First-principles data

compound, symmetry, functional, volume [Å³/atom]
C3H6Se, P21/c, r2SCAN+D4, 9.7